First-principles data

## Pt5ScGe [P4/mmm]
DFT-r2SCAN results
unsigned quadrupole coupling constant (QCC) of Ge: 10.1 MHz
highest NQR transition frequency for Ge: 1.69 MHz

## Al3In2RhY3 [P-62m]
DFT-r2SCAN results
unsigned quadrupole coupling constant (QCC) of In: 249 MHz
highest NQR transition frequency for In: 41.6 MHz
EFG Vzz (Al): -2.08 ×10²¹ V/m²
EFG asymmetry parameter η at the Al site: 0.04
unsigned quadrupole coupling constant (QCC) of Al: 7.39 MHz
highest NQR transition frequency for Al: 2.22 MHz